With HSE06+D3(BJ), we obtain for monoclinic SnBrI₃ in #4 (at 1 GPa) a computed smallest direct gap of 2.520 eV.
With HISS, we obtain for trigonal Zn₂Hg₂SeTe₃ in #156 (-0.8% (101̄0) biaxial strain) a computed smallest direct gap of 0.664 eV, an energy relative to the unstrained cell of 1.171 meV/atom and a mean in-plane stress, positive in tension of -0.755 GPa.